First-principles data

Task: estimate the r2SCAN+U result for Au$_2$V$_2$F$_{15}$ (space group P-1).
Answer: volume 14.6 Å^3/atom

Q: What does r2SCAN linear response, Monte Carlo give for BaMnZnAs$_2$ (space group I-4m2)?
A: The Néel temperature from linear-response theory is 264 K.